silver metaphosphate (AgPO₃) (space group No. 14) was studied in r²SCAN (remark: without LO-TO splitting), where its maximum zone-center phonon frequency (no LO-TO splitting) equals 1238 1/cm.
Within r2SCAN+rVV10, inverse perovskite Sr₃SbN is found to have an rms atomic displacement of strontium per Cartesian direction at 298 K of 0.113 Å, an rms atomic displacement of antimony per Cartesian direction at 298 K of 0.098 Å and an rms atomic displacement of nitrogen per Cartesian direction at 298 K of 0.086 Å.
Within HSE06 + spin-orbit coupling, electrons in the conduction band of strontium hexafluorogermanate (SrGeF₆) (space group No. 225) is found to have a S (600 K, doping 1e+18 cm⁻³) of -521 μV K⁻¹, a S (600 K, doping 1e+19 cm⁻³) of -324 μV K⁻¹ and a S (600 K, doping 1e+20 cm⁻³) of -144 μV K⁻¹.
Ba₃Se₂S (space group No. 71) was studied in r2SCAN+rVV10 (remark: without LO-TO splitting), where its maximum zone-center phonon frequency (no LO-TO splitting) equals 183 1/cm.
ZrIrBi (space group F-43m) was studied in r²SCAN, where its static k value equals 24.6.
Ca₂MnZrO₆ (space group No. 14) (absolute temperature 600 K) was studied in r2SCAN+U, where its lattice thermal conductivity κL of an individual 100 nm crystallite along the a axis equals 2.9 W/m·K, its intragrain lattice thermal conductivity along b for a grain size of 100 nm equals 2.7 W/m·K and its c-axis κph within one 100 nm crystallite equals 2.8 W/m·K.
Mn(N₂H₄)(SO₄) (space group No. 56) was studied in r²SCAN, where its rms atomic displacement of manganese per Cartesian direction at 0 K equals 0.049 Å, its rms atomic displacement of nitrogen per Cartesian direction at 0 K equals 0.069 Å, its rms atomic displacement of hydrogen per Cartesian direction at 0 K equals 0.146 Å, its rms atomic displacement of sulfur per Cartesian direction at 0 K equals 0.044 Å and its rms atomic displacement of oxygen per Cartesian direction at 0 K equals 0.067 Å.
Within r²SCAN, BaGe₆N₈ (space group No. 44) is found to have a vibrational frequency with the highest IR intensity of 716 1/cm, an infrared intensity IIR of the strongest IR-active phonon of 3632 km/mol, a total infrared intensity of 15124 km/mol and an ωLO,max of 933 1/cm.
Within r²SCAN, AgSbF7 (space group Pnma) is found to have a net spin moment of 0.00 Bohr magnetons per atom.
Sr4RhTaO8 (space group Cmmm) was studied in r²SCAN, where its vibrational free energy at 50 K equals 55 meV atom⁻¹, its vibrational free energy at 100 K equals 53 meV atom⁻¹, its vibrational free energy at 200 K equals 41 meV atom⁻¹, its vibrational free energy at 298 K equals 20 meV atom⁻¹, its vibrational free energy at 600 K equals -83 meV atom⁻¹ and its vibrational free energy at 1000 K equals -275 meV atom⁻¹.
AgGaCr4S8 (space group F-43m) was studied in r²SCAN, where its Ag phonon band center equals 100 1/cm, its Ga phonon band center equals 172 1/cm, its Cr phonon band center equals 233 1/cm and its S phonon band center equals 276 1/cm.
Within r2SCAN and r2SCAN+rVV10, Mg₂Al₂Te₂S₃ (space group No. 164) is found to have an ωLO,max of 570 1/cm.
Within r2SCAN+U, MgFe(CO₃)₂ (space group No. 2) is found to have a computed energy band gap of 3.35 eV.
Within r2SCAN+U, TiV₂O₄ (space group No. 227) (absolute temperature 600 K) is found to have a frequency ω at which the normalized cumulative κL of 100 nm grains reaches 50% of 117 1/cm and a frequency ω at which the normalized cumulative κL of 100 nm grains reaches 90% of 267 1/cm.
Within r²SCAN, iron trigallide (FeGa₃) (space group No. 136) is found to have an ωLO,max of 380 1/cm.
Holes in ZnGaAlSe4 (space group I-4) was studied in r2SCAN + spin-orbit coupling, where its largest ratio of power factor to scattering time at room temperature equals 13 ×10¹⁰ W/(m K² s), its largest ratio of power factor to scattering time at 600 K equals 38 ×10¹⁰ W/(m K² s) and its largest ratio of power factor to scattering time at 900 K equals 55 ×10¹⁰ W/(m K² s).